DFT results

Q: What does r²SCAN+rVV10 give for F2 on Si(111) whose top Si atoms each carry one Cl (coverage 0.87 per nm², intact) (remark: at best metastable, as a reacted form is lower in r2SCAN+rVV10)?
A: The shortest nonbonded distance from adsorbate F to surface Cl is 2.82 Å and the largest change in F-F bond length on adsorption is 0.010 Å.